Computed values

| crystal | symmetry | system | theory | remark | result | observed |
|---|---|---|---|---|---|---|
| delta-Ni2Al3 | P-3m1 | (01-11) surface, no spin | r2SCAN | - | γ_surf 1.84 J m-2 | - |
| orthorhombic Ga2 Ge1 Mg1 N4 | Pmn21 | - | r²SCAN+rVV10 | - | G-modulus 101 GPa; elastic modulus 257 GPa | - |
| TiNb5C4 | C2/m | - | r2SCAN | - | G-modulus 115 GPa; elastic modulus 296 GPa | - |
| hexagonal N2 Pt1 Ti3 | P63/mmc | - | r2SCAN | - | crystal density 8.72 g/cm^3; energy relative to competing phases 52 meV per atom; cohesion energy 6.47 eV per atom; DOS at the Fermi level 0.43 per eV per atom | - |
| trigonal ordered K1.5Na0.5FeO4 | P-3m1 | - | r²SCAN+U | - | average volume per atom 15.4 A^3/atom | - |
| orthorhombic Ga1 H1 S2 | Pna21 | - | r2SCAN | - | average volume per atom 19.5 A^3/atom | - |
| orthorhombic Ni3 Sc2 Si4 | Cmce | - | r2SCAN | - | E_form -0.77 eV per atom | - |
| tetragonal Al3 Fe4 | I4/mmm | - | r2SCAN | - | crystal density 5.67 g/cm^3; energy relative to competing phases 38 meV per atom; cohesion energy 4.40 eV per atom; DOS at the Fermi level 0.33 per eV per atom | - |
| Zn4BeS5 | I-4m2 | (101) surface | r2SCAN | - | γ_surf 0.66 J m-2 | - |
| orthorhombic O10 Sn3 Sr4 | Cmce | - | r²SCANh | - | computed energy gap 4.36 eV | - |
| tetragonal Al1 B2 Co5 Sc2 | P4/mbm | - | r2SCAN | - | compression modulus 182 GPa | - |
| orthorhombic As1 Sc5 Se4 | Immm | - | r2SCAN | - | computed energy gap 0.00 eV | - |
| orthorhombic B2 Ni1 Ta1 (201) surface | Pnma | spin-restricted | r2SCAN | - | γ_surf 3.07 J m-2 | - |
| orthorhombic B4 Ba1 S7 | Pmn21 | - | HSE06 | - | E_form -0.83 eV per atom | - |
| cubic Be1 Ge1 Ru2 | Fm-3m | - | r²SCAN+rVV10 | - | compression modulus 253 GPa | - |
| orthorhombic cobalt(II) orthosilicate (100) surface | Imma | - | r2SCAN | - | γ_surf 1.30 J m-2 | - |
| tetragonal Al1 In4 Ti5 | P4/mmm | - | PBEsol+DMFT at 600 K with a fixed double counting, paramagnetic | - | computed paramagnetic-phase band gap from dynamical mean-field theory 0.0 eV; DMFT mass enhancement 1.48; coefficient of the T-linear electronic heat capacity per formula unit in DMFT 35.4 mJ/(mol K²); largest unscreened (instantaneous) local moment along one axis within DMFT 1.71 μB; largest screened local moment along one axis from paramagnetic DMFT 0.50 μB | - |
| Mo2GaC MAX phase | P63/mmc | - | PBEsol | - | crystal density 8.73 g/cm^3; energy relative to competing phases 17 meV per atom; DOS at the Fermi level 0.56 per eV per atom | density = 8.79 g/cm³ (theoretical density from lattice parameters) |
| tetragonal Ag2 Si1 Te4 Zn1 | I-4 | - | r²SCAN+rVV10 | - | crystal density 5.80 g/cm^3; energy relative to competing phases 0 meV per atom; cohesion energy 3.05 eV per atom | - |
| monoclinic barium superoxide | C2/c | - | r2SCAN | the magnetic order is undecided | max. atomic moment 0.42 μB; magnetization 0.32 T; magnetic energy difference ΔE = E_other − E_FM (lowest-energy other order) 3 meV per magnetic atom | - |
| LaNiCd | P-62m | - | PBEsol | - | compression modulus 78 GPa | - |
| orthorhombic B1 O6 V3 | Pnma | - | r²SCAN+U | - | G-modulus 102 GPa; elastic modulus 262 GPa | - |
| monoclinic silver titanate | C2/c | - | r²SCAN+rVV10, harmonic | - | frequency of the lowest-lying optic mode at the Brillouin-zone centre (r²SCAN, imaginary taken as negative) 5 cm-1; maximum Γ-point phonon frequency ω_max (r²SCAN, no non-analytic term correction) 723 cm-1; lowest r2SCAN phonon frequency at zone-boundary points q = G/2 (negative if imaginary) 4 cm-1; phonon ω_min (r2SCAN, negative if imaginary, else 0) -10 cm-1; highest phonon frequency calculated with r2SCAN 737 cm-1 | - |
| Sr2AgPb2FeO6 | Pnc2 | - | r²SCAN+U | - | max. atomic moment 3.87 μB; magnetization 0.00 T; magnetic energy difference ΔE = E_other − E_FM (lowest-energy other order) -212 meV per magnetic atom | - |